First-principles data

## CaY2Te3, thin film exposing the (010) face, thickness ≈ 9 Å, Sr substituted for the outermost Ca
rMS-RPBEl results
DOS within ~0.2 eV of EF: 0.442 states/eV per atom

## WMoIrAg (Pmm2, orthorhombic), (010) facet, 11.2 Å thin film
HSE06 hybrid DFT results
DOS within ~0.2 eV of EF: 0.647 states/eV per atom